First-principles data

WC run on Mg2AuAg [Fm-3m], (110) surface, 13.9 Å film finished: calculated band gap = 0.0 eV